Simulation summary

crystal; space group; case; theory; result; lab value
Ag5Al2; I4/mmm, No. 139; at a pressure of 2.5 GPa; DFT (PBEsol); volume 15.8 Å³ per atom; -
MgGeO3; P21/m; at 2 GPa; HSE06+BSE; "binding energy of the lowest Q = 0 exciton 0.678 eV; photon energy of the first optically allowed exciton resonance 4.711 eV; n_BSE(589 nm) 1.809"; MgGeO3 (phase not stated) at ambient pressure: refractive index 1.759 (at 589 nm, greatest principal value)
Au2GeO3; Cc; -; DFT (PBEsol); volume 15.0 Å³ per atom; -
MnSb4Se7; C2/m, No. 12; parallel spins; LDA+U; largest local magnetic moment (spin contribution) 4.444 Bohr magnetons; -